DFT results

Crystal; Symmetry; System; Method; Carbon-13 contact hyperfine coupling [MHz]; ¹³C anisotropic hyperfine parameter b (A∥ = a + 2b) [MHz]; net unpaired spin inside the atomic Voronoi polyhedron [electrons]
3C-SiC; F-43m; B on Si's site next to C on Si's site, 3C polytype, charge 0, spin 1/2, about Cs symmetry, nucleus: C with 1 B at 1.64 Å and 3 Si at 1.90 to 1.91 Å, 3.18 Å from the atom with the most spin, mean of 2 alike; DD-PBE0 on HSE06 geometries; 8.31; 3.03; 0.026
diamond (carbon); -; substitutional Mg atom paired with a substitutional Si atom, charge -1, spin 1/2, about Cs symmetry, nucleus: C with 4 C at 1.49 to 1.58 Å, 2.2 Å from the atom with the most spin, mean of 2 alike; PBEsol on HSE06 geometries; 37.2; 1.39; 0.019